First-principles data

Within mBJ, Cd5S4Se (I-4) is found to have a calculated E_g^dir of 2.430 eV.

SnHfV2S8 (P2/m, no. 10) (using the SnHfNb2S8 cell parameters) was studied in HSE03, where its largest atomic spin magnetic moment equals 1.260 μ_B.

Within SG4, Ta3W2Co (P4/mmm, no. 123) is found to have a softest optical mode frequency at q = 0 (negative if unstable) of 69.96 1/cm.

LiPdH (P4/mmm) was studied in LDA, where its average volume per atom equals 9.7 Å³ per atom.

ZrV2N (P4/nmm, no. 129) (using the ZrTa2N cell parameters) was studied in LDA+SOC, where its DOS near E_F (about ±0.2 eV) equals 1.019 states/eV per atom.

Within r2SCAN+D3(BJ)-ATM, TiPd5Si4 (P4/mmm, no. 123) is found to have an average volume per atom of 14.2 Å³ per atom.

Within HSE06, K2Ag2ThS4 (C2/m, no. 12) (uniaxial [100] strain of +1.6%) is found to have a calculated E_g^dir of 2.425 eV, an elastic strain energy of 1.389 meV/atom and a σ_uniaxial (tensile > 0) of 1.087 GPa.

RbNaLiSb (R3m, no. 160) was studied in HSE06, where its calculated energy gap equals 0.64 eV.

IrN2 (P21/c, no. 14) (ε_biax = +2.4% in the (010) plane) was studied in HSE06, where its softest optical mode frequency at q = 0 (negative if unstable) equals 174.1 1/cm.

BaCu2SnS3Se (P1) was studied in PBEsol+D3(BJ) (remark: doubtful: it includes the strain energy of another functional's geometry), where its ΔE_f equals -0.80 eV per atom.

Au2Pb2BiSb (P-4m2, no. 115) was studied in PBEsol (remark: doubtful), where its DOS near E_F (about ±0.4 eV) equals 0.346 states/eV per atom.

Within PBEsol, LiSi2As3 (Imm2, no. 44) (using the LiSi2P3 cell parameters) (remark: without LO-TO splitting) is found to have a top zone-centre optical mode of 517 1/cm.

FeB (P-6m2, no. 187) was studied in HSE06 (remark: without LO-TO splitting), where its top zone-centre optical mode equals 649 1/cm.

FeTaO4 (I-4m2, no. 119) was studied in PBEsol+U, where its magnetic moment per atom equals 0.00 Bohr magnetons per atom.

Within r2SCAN, BaCa3S4 (Cmmm, no. 65) (remark: doubtful) is found to have a conduction-band effective mass of 0.44 m_e.

Within PBEsol, TiNbRu3Ga (Amm2) is found to have a ΔE_f of -0.54 eV per atom.

BaSrAl2Ga2O8 (P-3, no. 147) (ε_biax = +1% in the (0001) plane) was studied in WC, where its elastic strain energy equals 1.881 meV/atom and its average in-plane normal stress (+ tensile, − compressive) equals 2.100 GPa.

InAlAsSb (P-4m2) was studied in PBEsol (remark: without LO-TO splitting), where its top zone-centre optical mode equals 336 1/cm.

Within PBEsol, Au4Al2Sn3BiSb2 (I-42m, no. 121) (using the Au4In2Sn3BiSb2 cell parameters) (remark: without LO-TO splitting) is found to have a top zone-centre optical mode of 188 1/cm.

Ba2MnO3 (Immm, no. 71) (using the Sr2MnO3 cell parameters) was studied in PBEsol, where its DOS near E_F (about ±0.2 eV) equals 0.141 states/eV per atom, its spin polarisation near the Fermi level equals -63.67 % and its largest atomic spin magnetic moment equals 2.559 μ_B.

Within EAM (force field), CoCu5 (Cmmm, no. 65) is found to have an average volume per atom of 11.7 Å³ per atom.

Al3BN2P2 (P-4m2, no. 115) was studied in HSE06, where its calculated E_g^dir equals 1.158 eV.

Gd2MnNi2 (Immm, no. 71) was studied in LDA+U, where its DOS near E_F (about ±0.2 eV) equals 1.004 states/eV per atom, its spin polarisation near the Fermi level equals 22.17 % and its largest atomic spin magnetic moment equals 7.058 μ_B.

Within AM05, RbLiTlSb (R3m, no. 160) is found to have a C13 of 8.48 GPa, a C33 of 17.34 GPa, a C44 of 6.94 GPa, a ν_VRH of 0.262, a polycrystalline P-wave velocity of 2.302 km s⁻¹ and a polycrystalline transverse sound velocity of 1.308 km s⁻¹.